First-principles data

Within DFT-r2SCAN, Pb3Ge2S2Se3 in R3m, #160 is found to have an average volume per atom of 25.9 Å³/atom.
NbHfO4 in I-4m2, #119 (at 8 gigapascals) was studied in HSE03, where its density of states within about 0.2 eV of the Fermi energy equals 0.572 states/eV per atom.